Calculated properties

PBEsol gives CsS (Immm, #71) a calculated min. direct gap of 1.905 eV.
r2SCAN50 gives LaCN2Cl (P2_1/m, #11) a calculated min. direct gap of 7.947 eV.
HSE06 predicts that ordered AlAs0.4P0.6 (R3m, #160) has a calculated min. direct gap of 3.030 eV and a directional harmonic mean hole mass ⟨1/mh*⟩⁻¹ of 0.364 mₑ.
HSE06 predicts that pseudowollastonite-type strontium metasilicate (+1.6% biaxial strain in the (100) plane, other dimensions held) has a calculated min. direct gap of 6.322 eV, a strain energy per atom of 4.382 meV per atom and an avg. in-plane stress (+ = tension) of 2.810 GPa.
rVV10 gives CSe2 (carbon diselenide) (C2/c, #15) a calculated min. direct gap of 1.619 eV.
HSE06 predicts that InAl5N6 (P31m, #157) has a calculated min. direct gap of 4.397 eV.
DD-RSH-CAM gives LiNbO3-type ZnTiO3 (R3c) (+0.8% uniaxial strain along [1-100]) a calculated min. direct gap of 5.891 eV. In the lab, unstrained ZnTiO3 (R-3) shows a band gap of 3.06 eV.
HSE06+D3 gives AuPS2 (Cm, #8) (+2.4% uniaxial strain along [001], other dimensions held) a calculated min. direct gap of 1.215 eV, a strain energy per atom of 2.750 meV per atom and a longitudinal stress in uniaxial tension (+) or compression (−) of 1.651 GPa.